First-principles data

Compound, Symmetry, System, Theory, Remark, Average DOS within approximately ±0.4 eV of the Fermi level [states/eV per atom]
La2Ir3AgGa4, P-4m2, -, r²SCAN+rVV10, -, 0.660
Ba3BiO, Pm-3m, "In_Bi center, 1 out of 8", AM05, doubtful, 0.551